Crystal	Space group	System	Theory	Remark	Result
Zr₂FeSi₂	C2/m	under uniaxial strain of -1.5% in the [001] direction	AM05	-	calculated band gap 0.0 eV
Cu4MnSi2S7	C2	-	HSE06	-	formation energy -0.7 eV per atom
Sc₂PtAl₄Ge₂	I4/mmm	-	r2SCAN	-	volume 18 Å³ per atom
N	P21	at 4 GPa	optB88-vdW	-	volume 14 Å³ per atom
MnFe₅Ni₂	P4/mmm	-	PET-OMat-S (machine-learned potential)	-	shear modulus (Hill average) 36.41 GPa; Young's modulus (Hill average) 100.2 GPa; highest zone-centre vibration of the computed cell 296.3 cm⁻¹; Poisson's ratio (Hill average) 0.377
LaPdInGa₂	Imm2	under biaxial strain of +1.5% in the (100) plane	r2SCAN	-	volume 22 Å³ per atom
Sc₅RuPd₄	P4/mmm	-	r²SCAN+rVV10	-	calculated band gap 0.0 eV
BaEu₂Cu₆Al₃	C2/m	under biaxial strain of +1.2% in the (010) plane	r2SCAN	-	calculated band gap 0.0 eV
Sr₃PbCu₂O₆	P1	C2 ordering	HSE06	doubtful	magnetic moment 0.1 μB per atom
Zr₂TiAg₃	P4/mmm	in the unit cell of Zr₂TiZn₃	HSE06	-	calculated band gap 0.0 eV
TaCr₃Al₂C₂	P3m1	-	HSE06	-	lowest optical phonon at the zone centre (negative if imaginary) 93.89 cm⁻¹
Ba2InSnAs	P21/m	-	MACE-MPA-0 (machine-learned potential)	-	volume 36 Å³ per atom